We ran r2SCAN on AuMgBaSi2 in F222, #22 and found that its density of states within about 0.4 eV of the Fermi level is 0.279 states/eV per atom.

We ran MS-PBEl on the Fe_V defect (8-fold site) in Ag2V3 in I4/mmm, #139 (1 in 15) and found that its density of states within about 0.4 eV of the Fermi level is 0.890 states/eV per atom.